triclinic CoBiAsO5 (P-1), neutral vacant oxygen site (site 1 of 5), 32-site supercell | DFT (r2SCAN) | max. displacement of host atoms: 0.216 Å